Simulation summary

| compound | theory | first product's Hirshfeld charge on nickel [e] | O-H distance (new bond, second product) [angstrom] | Mayer bond order of the new O-H bond in the second product | Hirshfeld charge on O in the second product [e] |
|---|---|---|---|---|---|
| the gas-phase abstraction Ni(EtCp)2 + OH → Ni(cyclo[C(CH2CH2)CHCHCHCH])(EtCp) + H2O | ωB97X-D3(BJ) | 0.19 | 0.96 | 1.00 | -0.33 |